DFT results

compound & space group & case & functional & remark & result \\
\hline
Rb2SrPb2Se4 & C2/m & - & SevenNet-l3i5 (machine-learned potential) & without LO-TO splitting & top zone-centre optical mode 176 cm^-1 \\
TiSi2C3 & P3m1 & - & r2SCAN & - & lowest zone-center optical phonon frequency (negative if imaginary) 65.91 cm^-1; average ε_∞ 10.35; isotropically averaged refractive index n(λ → ∞) 3.217 \\
CsKAgSb & P2_1/m & (001)-plane biaxial strain: -3.6% & vdW-DF-cx & - & computed E_g (direct) 1.059 eV \\
Ge2N2O & Cc & - & AFQMC & - & cohesive energy 4.754 eV/atom \\